Within r²SCAN, Y4Ge2N (I4/mmm, #139) is found to have an ε2 at 3 eV excluding the intraband (Drude) term of 9.4 and an ε2 at 5 eV excluding the intraband (Drude) term of 9.6.
Within r²SCAN, tetragonal perovskite NbSrO3 (I4/mcm, #140) is found to have an ε2 at 3 eV excluding the intraband (Drude) term of 0.56 and an ε2 at 5 eV excluding the intraband (Drude) term of 1.3.
Within r²SCAN, Ca2Pd4Ge3Bi (P-4m2, #115) is found to have an ε2 at 0.5 eV excluding the intraband (Drude) term of 76, an ε2 at 0.75 eV excluding the intraband (Drude) term of 52, an ε2 at 1 eV excluding the intraband (Drude) term of 39, an ε2 at 1.25 eV excluding the intraband (Drude) term of 24, an ε2 at 1.5 eV excluding the intraband (Drude) term of 17 and an ε2 at 2 eV excluding the intraband (Drude) term of 10.
HgK (P-1, #2) was studied in r²SCAN, where its ε2 at 3 eV excluding the intraband (Drude) term equals 2.3 and its ε2 at 5 eV excluding the intraband (Drude) term equals 3.8.
Within r²SCAN, MoNiP (P-62m) is found to have an ε2 at 3 eV excluding the intraband (Drude) term of 19 and an ε2 at 5 eV excluding the intraband (Drude) term of 10.
Within r²SCAN, Mg3Y4 (P6/mmm, #191) is found to have an ε2 at 3 eV excluding the intraband (Drude) term of 4.4 and an ε2 at 5 eV excluding the intraband (Drude) term of 6.1.
Ag4TeSe (C2/c) was studied in r²SCAN, where its ε2 at 0.5 eV excluding the intraband (Drude) term equals 6.8, its ε2 at 0.75 eV excluding the intraband (Drude) term equals 5.3, its ε2 at 1 eV excluding the intraband (Drude) term equals 6.5, its ε2 at 1.25 eV excluding the intraband (Drude) term equals 7.2, its ε2 at 1.5 eV excluding the intraband (Drude) term equals 7.6 and its ε2 at 2 eV excluding the intraband (Drude) term equals 9.5.
Within r²SCAN, Au2Mg3Ge (P4/mmm, #123) is found to have an ε2 at 0.5 eV excluding the intraband (Drude) term of 45, an ε2 at 0.75 eV excluding the intraband (Drude) term of 41, an ε2 at 1 eV excluding the intraband (Drude) term of 44, an ε2 at 1.25 eV excluding the intraband (Drude) term of 31, an ε2 at 1.5 eV excluding the intraband (Drude) term of 21 and an ε2 at 2 eV excluding the intraband (Drude) term of 7.5.
Within r²SCAN, Co4MgSi6 (I-42m, #121) is found to have an ε2 at 3 eV excluding the intraband (Drude) term of 17 and an ε2 at 5 eV excluding the intraband (Drude) term of 15.
Within r²SCAN, Yb5Pt3 (P63/mcm) is found to have an ε2 at 3 eV excluding the intraband (Drude) term of 7.8 and an ε2 at 5 eV excluding the intraband (Drude) term of 6.6.
Within r²SCAN, BiCuYb (P63mc, #186) is found to have an ε2 at 0.5 eV excluding the intraband (Drude) term of 24, an ε2 at 0.75 eV excluding the intraband (Drude) term of 19, an ε2 at 1 eV excluding the intraband (Drude) term of 15, an ε2 at 1.25 eV excluding the intraband (Drude) term of 13, an ε2 at 1.5 eV excluding the intraband (Drude) term of 11 and an ε2 at 2 eV excluding the intraband (Drude) term of 12.
Within r²SCAN, Pt9PdHf2 (P4/mmm, #123) is found to have an ε2 at 0.5 eV excluding the intraband (Drude) term of 79, an ε2 at 0.75 eV excluding the intraband (Drude) term of 38, an ε2 at 1 eV excluding the intraband (Drude) term of 30, an ε2 at 1.25 eV excluding the intraband (Drude) term of 27, an ε2 at 1.5 eV excluding the intraband (Drude) term of 31 and an ε2 at 2 eV excluding the intraband (Drude) term of 36.